Simulation summary

Calculations on orthorhombic TiV2Si6 (titanium vanadium silicide) (space group C222) with r2SCAN yield an elastic constant (C11) of 384 GPa, an elastic constant (C12) of 48.3 GPa, an elastic constant (C13) of 60.7 GPa, an elastic constant (C22) of 386 GPa, an elastic constant (C23) of 65.1 GPa and an elastic constant (C33) of 464 GPa. With r2SCAN+U, we obtain for Ba4Y2Cu6NiO15 (space group Cm) an elastic constant (C44) of 28.1 GPa, an elastic constant (C55) of 53.0 GPa, an elastic constant (C66) of 90.4 GPa, an elastic constant (C15) of 0.0 GPa, an elastic constant (C25) of 0.0 GPa and an elastic constant (C35) of 0.0 GPa. Calculations on orthorhombic HfTiFe intermetallic (space group Imma) with r2SCAN yield an elastic constant (C44) of 72.6 GPa, an elastic constant (C55) of 41.0 GPa and an elastic constant (C66) of 62.6 GPa. With r2SCAN, we obtain for Cs3Hg2CdF9 (space group P-3m1) an elastic constant (C11) of 88.8 GPa, an elastic constant (C12) of 46.3 GPa, an elastic constant (C13) of 50.5 GPa, an elastic constant (C33) of 84.6 GPa, an elastic constant (C44) of 25.3 GPa and an elastic constant (C14) of -5.9 GPa. With r2SCAN, we obtain for hexagonal Cu5Au intermetallic (space group P-62m) an elastic constant (C11) of 220 GPa, an elastic constant (C12) of 149 GPa, an elastic constant (C13) of 112 GPa, an elastic constant (C33) of 250 GPa and an elastic constant (C44) of 40.2 GPa. Calculations on ScTa2Fe3 (space group P4/mmm) with r2SCAN yield an elastic constant (C11) of 324 GPa, an elastic constant (C12) of 97.8 GPa, an elastic constant (C13) of 85.8 GPa, an elastic constant (C33) of 259 GPa, an elastic constant (C44) of 62.7 GPa and an elastic constant (C66) of 72.7 GPa. Calculations on monoclinic GeTa2O6 (space group Cc) with r2SCAN yield an elastic constant (C44) of 119 GPa, an elastic constant (C55) of 57.0 GPa, an elastic constant (C66) of 64.0 GPa, an elastic constant (C15) of 13.2 GPa, an elastic constant (C25) of 9.3 GPa and an elastic constant (C35) of 18.2 GPa. Calculations on monoclinic C5H5ClCuN2O3 (space group C2/c) with r2SCAN+rVV10 yield an elastic constant (C11) of 20.1 GPa, an elastic constant (C12) of 13.9 GPa, an elastic constant (C13) of 18.1 GPa, an elastic constant (C22) of 24.4 GPa, an elastic constant (C23) of 12.3 GPa and an elastic constant (C33) of 148 GPa. With r2SCAN, we obtain for orthorhombic CaYAl6 intermetallic (space group Pmm2) an elastic constant (C11) of 129 GPa, an elastic constant (C12) of 33.6 GPa, an elastic constant (C13) of 44.0 GPa, an elastic constant (C22) of 110 GPa, an elastic constant (C23) of 52.3 GPa and an elastic constant (C33) of 85.5 GPa. Calculations on Bi2S3 (space group C2/m) with r2SCAN+rVV10 (remark: elastically unstable) yield an elastic constant (C11) of 30.5 GPa, an elastic constant (C12) of 11.8 GPa, an elastic constant (C13) of 14.9 GPa, an elastic constant (C22) of 88.8 GPa, an elastic constant (C23) of 16.9 GPa and an elastic constant (C33) of 30.1 GPa. With r2SCAN, we obtain for Li5TaO5 (space group C2/c) an elastic constant (C44) of 63.5 GPa, an elastic constant (C55) of 42.7 GPa, an elastic constant (C66) of 52.5 GPa, an elastic constant (C15) of 7.4 GPa, an elastic constant (C25) of 0.9 GPa and an elastic constant (C35) of -2.0 GPa. Calculations on orthorhombic Sr2SnGe (strontium tin germanide) (space group Amm2) with r2SCAN yield an elastic constant (C11) of 73.3 GPa, an elastic constant (C12) of 23.1 GPa, an elastic constant (C13) of 20.9 GPa, an elastic constant (C22) of 76.8 GPa, an elastic constant (C23) of 20.6 GPa and an elastic constant (C33) of 71.5 GPa. Calculations on Ho2RhSi3 (space group P63/mmc) with r2SCAN yield an elastic constant (C11) of 277 GPa, an elastic constant (C12) of 93.1 GPa, an elastic constant (C13) of 50.8 GPa, an elastic constant (C33) of 158 GPa and an elastic constant (C44) of 68.0 GPa. With r2SCAN, we obtain for tetragonal Sr2Pd4Ga3Sn intermetallic (space group P-4m2) an elastic constant (C11) of 122 GPa, an elastic constant (C12) of 55.1 GPa, an elastic constant (C13) of 76.2 GPa, an elastic constant (C33) of 111 GPa, an elastic constant (C44) of 30.4 GPa and an elastic constant (C66) of 14.9 GPa. With r2SCAN, we obtain for monoclinic MgAu2Zn6 intermetallic (space group C2/m) an elastic constant (C44) of 27.4 GPa, an elastic constant (C55) of 23.1 GPa, an elastic constant (C66) of 40.0 GPa, an elastic constant (C15) of 6.2 GPa, an elastic constant (C25) of 21.6 GPa and an elastic constant (C35) of 9.7 GPa. With r2SCAN, we obtain for tetragonal Ta6WMo intermetallic (space group I4/mmm) an elastic constant (C11) of 301 GPa, an elastic constant (C12) of 197 GPa, an elastic constant (C13) of 174 GPa, an elastic constant (C33) of 301 GPa, an elastic constant (C44) of 49.6 GPa and an elastic constant (C66) of 60.8 GPa. With r2SCAN, we obtain for tetragonal Ca10Ge6F (space group I-42m) an elastic constant (C11) of 86.6 GPa, an elastic constant (C12) of 15.2 GPa, an elastic constant (C13) of 35.6 GPa, an elastic constant (C33) of 54.8 GPa, an elastic constant (C44) of 29.8 GPa and an elastic constant (C66) of 38.6 GPa. Calculations on cubic Laves phase NpNi2 with r2SCAN yield an elastic constant (C11) of 194 GPa, an elastic constant (C12) of 99.8 GPa and an elastic constant (C44) of 53.5 GPa. Calculations on monoclinic Pd8Si2P (space group C2/m) with r2SCAN yield an elastic constant (C11) of 220 GPa, an elastic constant (C12) of 147 GPa, an elastic constant (C13) of 144 GPa, an elastic constant (C22) of 257 GPa, an elastic constant (C23) of 173 GPa and an elastic constant (C33) of 225 GPa. With r2SCAN, we obtain for orthorhombic Ba2SnGe2 (barium tin germanide) (space group Cmmm) an elastic constant (C11) of 69.2 GPa, an elastic constant (C12) of 25.3 GPa, an elastic constant (C13) of 25.5 GPa, an elastic constant (C22) of 60.6 GPa, an elastic constant (C23) of 18.7 GPa and an elastic constant (C33) of 80.3 GPa. Calculations on rhombohedral Ca3Ni7Ga2 intermetallic (space group R-3m) with r2SCAN yield an elastic constant (C11) of 165 GPa, an elastic constant (C12) of 63.2 GPa, an elastic constant (C13) of 70.7 GPa, an elastic constant (C33) of 204 GPa, an elastic constant (C44) of 50.3 GPa and an elastic constant (C14) of 10.9 GPa. Calculations on monoclinic La2NiCoO6 (lanthanum nickel cobalt oxide) (space group P21/c) with r2SCAN+U yield an elastic constant (C46) of 2.0 GPa. With r2SCAN, we obtain for monoclinic Ho2S3 (holmium sulfide) (space group P21/m) an elastic constant (C46) of 0.0 GPa. With r2SCAN, we obtain for orthorhombic Ba2GeO4 (space group Pnma) an elastic constant (C44) of 36.0 GPa, an elastic constant (C55) of 34.1 GPa and an elastic constant (C66) of 25.9 GPa. Calculations on tetragonal EuRh2Ge2 (europium rhodium germanide) (space group I4/mmm) with r2SCAN yield an elastic constant (C11) of 202 GPa, an elastic constant (C12) of 85.3 GPa, an elastic constant (C13) of 66.6 GPa, an elastic constant (C33) of 143 GPa, an elastic constant (C44) of 67.9 GPa and an elastic constant (C66) of 93.0 GPa. With r2SCAN, we obtain for Ca2PdGe (space group Amm2) an elastic constant (C44) of 25.9 GPa, an elastic constant (C55) of 19.2 GPa and an elastic constant (C66) of 11.9 GPa. With r2SCAN, we obtain for orthorhombic YMg10Ag2 intermetallic (space group Fmmm) an elastic constant (C11) of 100 GPa, an elastic constant (C12) of 20.3 GPa, an elastic constant (C13) of 24.2 GPa, an elastic constant (C22) of 80.9 GPa, an elastic constant (C23) of 41.8 GPa and an elastic constant (C33) of 80.0 GPa. Calculations on monoclinic NaCuPO4 (space group P21/c) with r2SCAN yield an elastic constant (C44) of 46.5 GPa, an elastic constant (C55) of 46.5 GPa, an elastic constant (C66) of 61.2 GPa, an elastic constant (C15) of -34.2 GPa, an elastic constant (C25) of -11.1 GPa and an elastic constant (C35) of -15.9 GPa. Calculations on tetragonal Sr5Ge2Si (space group I4/mcm) with r2SCAN yield an elastic constant (C11) of 64.9 GPa, an elastic constant (C12) of 14.9 GPa, an elastic constant (C13) of 22.2 GPa, an elastic constant (C33) of 49.0 GPa, an elastic constant (C44) of 23.3 GPa and an elastic constant (C66) of 31.2 GPa. With r2SCAN, we obtain for orthorhombic Ca2InGa2 intermetallic (space group Cmmm) an elastic constant (C44) of 36.8 GPa, an elastic constant (C55) of 44.1 GPa and an elastic constant (C66) of 43.9 GPa. With r2SCAN, we obtain for orthorhombic Ca3MgPt3 intermetallic (space group Cmcm) an elastic constant (C44) of 35.8 GPa, an elastic constant (C55) of 26.5 GPa and an elastic constant (C66) of 37.5 GPa. With r2SCAN+rVV10, we obtain for TlOsBr6 (space group C2/c) an elastic constant (C44) of 6.6 GPa, an elastic constant (C55) of 6.1 GPa, an elastic constant (C66) of 11.0 GPa, an elastic constant (C15) of -1.8 GPa, an elastic constant (C25) of -2.3 GPa and an elastic constant (C35) of 5.1 GPa.